First-principles data

| crystal | symmetry | case | functional | remark | result |
|---|---|---|---|---|---|
| aqueous cleavage of the In-O bond of In(OH)2(H2O)-OZn(OH)(H2O)2 (a cluster model of an oxide of In, Ga, Zn or Sn, such as IGZO or ITO) by water | - | 3 further explicit waters, in pure water, hydrolysis | ωB97M-V/SMD//B3LYP-D4 | this method missed its lab check; includes the metal's uptake of water; the metal may hold too few waters; forms with a further bridge, which can be much lower, were left out | ΔG‡ (In–O cleavage, 25 °C, vs. separated reactants) 20.0 kJ/mol; G(product complex) − G(separated reactants) at 25 °C 1.6 kJ/mol |
| amorphous oxide of Ga and Zn in the atomic ratio 5:1 | - | O atom (bonded to 3 Ga; 2.93 Å from the defect) at an O vacancy (charge 0; the missing O was bonded to 3 Ga and 1 Zn; nearest metals Ga at 1.6 Å, Ga at 1.8 Å, Ga at 2.1 Å, Zn at 2.7 Å and Ga at 3.5 Å) | r2SCAN | such values missed their lab check; a learned potential made the glass | ¹⁷O quadrupolar coupling constant C_Q 5.77 MHz; electric field gradient asymmetry parameter 0.59 |
| wet-etch step in which aqueous HF₂⁻ breaks the Si-O bond of the SiO₂ cluster model SiF₃-OSiH₃ | - | 2 further explicit waters, etchant at 1 mol/L, associative path | r2SCAN-D4/SMD//B3LYP-D4 | this method missed its lab check | Gibbs energy change ΔG for forming the prereaction complex from the separated reactants at 25 °C 21.8 kJ/mol; relative Gibbs energy of intermediate 1 (adduct, 25 °C, separated reactants = 0) -19.7 kJ/mol; Gibbs energy change from the separated reactants to transition state 2 (formation of the Si–F bond accompanied by hydrogen transfer) at 25 °C -10.8 kJ/mol; free energy of intermediate 2 (an adduct) with respect to the isolated reactants at 25 °C -20.0 kJ/mol; Gibbs free energy change at 25 °C from the separated reactants to the third transition state (2 H transfers) -15.7 kJ/mol; relative Gibbs energy of intermediate 3 (adduct, 25 °C, separated reactants = 0) -45.0 kJ/mol |
| the reaction SiH3CH3* → CH3* + SiH3* on Si-terminated Mo3Si(110) precovered with 7.4 Br per nm² | - | 1.35 nm² cell | harmonic transition-state theory on optB88-vdW//rev-vdW-DF2 | the same calculation in rev-vdW-DF2 missed its lab check on clean surfaces' barriers | 200 °C forward rate constant, log10(k/s⁻¹) -6.6; 300 °C forward rate constant, log10(k/s⁻¹) -3.8; 400 °C forward rate constant, log10(k/s⁻¹) -1.9; log10 of the unblocked reaction probability per gas-surface encounter at 300 °C (no blocking by the layer) -16.0 |
| O-terminated TiN(111) (1 ML of O on the sites of the next N layer, with H on one third of the O atoms) | - | N atom (in C11H24HfN3, which has no bond to the surface; bonded to 2 C and Hf; one of 2 alike) of reacted HfCp(NMe2)3 (turned into C11H24HfN3 (with H from the slab, with no bond to the surface)), coverage 0.62 per nm² | r2SCAN ΔSCF on r2SCAN+rVV10 geometries | not checked against measurements; an idealized termination; other products may be lower | initial-state part of the N 1s shift (relative to N bonded to 2 C and Hf in gaseous HfCp(NMe2)3, a mean over 3 such atoms, after adding the adsorbate-free surface's work function) 1.81 eV |
| rutile TiO₂ with 2 Sc_Ti and 1 V_O per 24-f.u. cell | - | lowest arrangement found, stress-free, space group P1, the ideal rutile cell's axes a ≤ b, single domain at 0 K and fixed strain | LDA | the same calculation in r2SCAN+rVV10 missed its lab check; the cell is polar, so this may be a frozen ferroelectric's response; undoped rutile TiO2 comes out much too soft | ε_r along c between E = −1 and +1 MV/cm 234; polarization change ΔP from 0 to 1 MV/cm along the stiffer of the ±c directions 19.06 μC cm⁻²; stored energy density U for a 1 MV/cm field in the less polarizable sense of the c axis 8.33 J/cm³; change in c-axis polarization on applying 1 MV/cm along c with the softer polarity 22.20 μC cm⁻²; stored energy density at 1 MV/cm along c (softer field polarity) 9.85 J/cm³ |
| vapor-phase protonolysis of Ir(acac)(CO)₂ with PH₃, yielding Ir(PH₂)(CO)₂ + 4-hydroxypent-3-en-2-one | - | Hacac: acetylacetone (enol), acac: acetylacetonate | transition-state theory with Eckart tunneling on ωB97M-V//ωB97X-D3(BJ) | this method missed its lab check on rates; in ωB97M-V at 300 °C it's limited by the products' separation, so only an upper bound | log10 of the reaction efficiency k/k_coll at 100 °C in the high-pressure limit -18.3; log10 of the reaction efficiency k/k_coll at 200 °C in the high-pressure limit -13.9; log10 of the reaction efficiency k/k_coll at 300 °C in the high-pressure limit -11.0; log10 of the reaction efficiency k/k_coll at 400 °C in the high-pressure limit -9.2 |
| Ni2Si | Pnma | Rh migration by the vacancy mechanism, on Ni's site, paired with a vacancy of Ni, axes b < a < c, rich limits set by the pure elements or spontaneous vacancies, ignoring other compounds | RPBE on r2SCAN geometries | the same calculation in r2SCAN missed its lab check; diffusion in real samples may be far faster | diffusion activation energy at the equilibrium vacancy concentration under Ni-rich conditions 2.15 eV; diffusion activation energy at the equilibrium vacancy concentration under Si-rich conditions 1.38 eV |
| the product complex of the gas-phase silylation Ru(acac)2(CO)2 + SiH2Cl2 → Ru(SiHCl2)(acac)(CO)2 + Hacac | - | singlet; Hacac: acetylacetone (enol), acac: acetylacetonate | PW6B95-D3(BJ)//ωB97X-D3(BJ) | not checked against measurements | 298 K enthalpy referenced to the isolated reactants -73.6 kJ/mol |
| gas-phase dissociation GeF(hmds)⁻ → Ge(hmds) + F⁻ | - | hmds: bis(trimethylsilyl)amido | ωB97M-V//ωB97X-D3(BJ) | not checked against measurements | ΔE_diss(0 K) 2.89 eV |
| monoclinic hafnium oxide | - | Ti at the Hf position neighboring N at the O position, charge 0, spin 1/2, on the O site with 3 Hf at a mean 2.08 Å, about C1 symmetry, nucleus: O with 1 Ti at 1.87 Å and 2 Hf at 2.12 to 2.19 Å, 2.65 Å from the atom with the most spin | HSE06 | this charge is never the stable one | ¹⁷O principal hyperfine coupling constant (smallest in magnitude) -3.88 MHz; principal component of A(¹⁷O) with the second-largest magnitude -4.53 MHz; ¹⁷O HFC principal value A_ii (greatest in magnitude) -32.8 MHz; core-polarisation term of the isotropic ¹⁷O HFCC 8.10 MHz |
| wurtzite GaN | P63mc | Ca on Ga's site next to F on N's site, charge +1, atom: N with 3 Ga at 1.89 to 1.90 Å and 1 Ca at 2.21 Å, 2.2 Å from the defect | r2SCAN | - | N Bader charge q (ground state) -1.67 e; change in N Bader charge relative to the perfect crystal -0.06 e |